Formula; Method; Remark; Result
amorphous La91Hf9 oxide; r2SCAN with HSE06's shift; a learned potential made the glass; "calculated Tauc band gap 4.97 eV; n (λ = 633 nm) 2.091"
amorphous B65N35 at 2.482 g/cm³; r2SCAN+rVV10; a learned potential made the glass; "elastic modulus 303 GPa; average atomic coordination 3.89; average distance between bonded atoms 1.604 Å; ΔEf -0.530 eV atom⁻¹; pressure -1.4 GPa"
amorphous Si₂₁Y₉.₇B₅.₁Al₃.₁O₄₅.₉N₁₅.₃; r2SCAN with HSE06's shift; a learned potential made the glass; "calculated Tauc band gap 5.14 eV; n (λ = 633 nm) 1.771"
amorphous As₃Te₂Se₅; r2SCAN with HSE06's shift; a learned potential made the glass; n (λ = 1550 nm) 3.278
amorphous Sb19Ge12Se64S5; r2SCAN+rVV10; a learned potential made the glass; "mass density 4.605 g/cm³; elastic modulus 16.9 GPa; average atomic coordination 2.49; average distance between bonded atoms 2.491 Å; ΔEf -0.148 eV atom⁻¹"
amorphous Fe60B35Ta5; r2SCAN; a learned potential made the glass; "mass density 7.897 g/cm³; average distance between bonded atoms 2.403 Å; ΔEf -0.0647 eV atom⁻¹"
amorphous Te-S-Ge (20 at.% S and 16 at.% Ge, balance Te); r2SCAN+rVV10; a learned potential made the glass; "mass density 5.010 g/cm³; elastic modulus 21.1 GPa; average atomic coordination 2.42; average distance between bonded atoms 2.593 Å; ΔEf -0.0128 eV atom⁻¹"
amorphous Ge50Sb14Si6S30; r2SCAN with HSE06's shift; a learned potential made the glass; n (λ = 1550 nm) 4.102
amorphous IZO (Zn:In = 66:34); r2SCAN with HSE06's shift; a learned potential made the glass; n (λ = 633 nm) 2.172
(PbO)0.526(BaO)0.421(Bi2O3)0.053 glass; r2SCAN; a learned potential made the glass; total dielectric constant (electronic + ionic) 15.6
amorphous S-Ge-Te-P (32 at.% Ge, 18 at.% Te and 12 at.% P, balance S); r2SCAN with HSE06's shift; a learned potential made the glass; n (λ = 1550 nm) 2.996
amorphous Ge46Se49Te5; r2SCAN with HSE06's shift; a learned potential made the glass; n (λ = 1550 nm) 3.312